Computed values

compound & space group & case & functional & remark & result & lab value \\
\hline
GaAl$_{3}$N$_{2}$As$_{2}$ & Pm, No. 6 & neutral antisite Al on the Ga sublattice (AlGa), 32-atom supercell & HSE06 & - & DOS near E$_{F}$ (about ±0.4 eV) 0.010 states/eV per atom & - \\
MnPdS$_{2}$(10$\bar{1}$0) slab & R$\bar{3}$m, No. 166 & slab thickness = 4.5 Å & HSE06 & - & DOS near E$_{F}$ (about ±0.2 eV) 0.252 states/eV per atom; spin polarization P close to the Fermi level -27.47 %; maximum site-projected spin moment 3.943 Bohr magnetons & - \\
ThCr2Si2-type RbCo$_{2}$Se$_{2}$(101) slab & - & slab thickness = 11.0 Å & HSE06 & doubtful: it includes the strain energy of another functional's geometry & γ$_{surf}$ 0.26 J/m^2 & - \\
SrSbAsO$_{6}$ & P312, No. 149 & - & r2SCAN & doubtful & reciprocal of the direction-averaged inverse hole effective mass 4.452 m_0 & - \\
Pd$_{5}$Au$_{6}$ & C2/m, No. 12 & Cd-for-Pd substitution (CdPd) (next to 6 Au and 6 Pd), 1 out of 15 & optPBE-vdW & doubtful: it includes the strain energy of another functional's geometry & energy of substitution -0.86 eV & - \\
CsRbBrI & P4/mmm & Cl substituting for Br, 1 in 8 & r2SCAN & - & lattice parameter a 5.279 Å; c-axis lattice parameter 7.306 Å; mean dopant-site bond length (CN = 6) 3.627 Å; ΔV/V (per-atom volumes) -0.580 % & - \\
Fe$_{2}$CoNi(11$\bar{2}$0) slab & R3m, No. 160 & slab thickness = 4.9 Å & HISS & doubtful: it includes the strain energy of another functional's geometry & γ$_{surf}$ 1.54 J/m^2 & - \\
B2 ThSb(110) slab & - & slab thickness = 8.1 Å & r2SCAN & - & mean nearest-neighbor separation 3.276 Å; film thickness measured between the outermost atomic centers 5.663 Å; shortest interatomic contact 3.197 Å & - \\
SrPtAuSn2 & P4/nmm & - & r2SCAN+rVV10 & - & calculated energy band gap 0.00 eV & - \\
B1 AgBr(001) slab & - & slab thickness = 14.2 Å & PBEsol & - & ionization potential 5.23 eV & AgBr (Fm-3m): ionisation energy 6 eV (photoemission threshold) \\
Hg$_{2}$Zn$_{3}$SeTe$_{4}$(11$\bar{2}$0) slab & R3m, No. 160 & slab thickness = 4.4 Å & HSE06 & - & γ$_{surf}$ 0.15 J/m^2 & - \\
MgTiIrPt & I$\bar{4}$m2, No. 119 & Co-for-Pt substitution (CoPt), 1 out of 8 & r2SCAN & - & lattice parameter a 4.176 Å; c-axis lattice parameter 6.820 Å; mean dopant-site bond length (CN = 12) 2.744 Å; ΔV/V (per-atom volumes) -0.935 % & - \\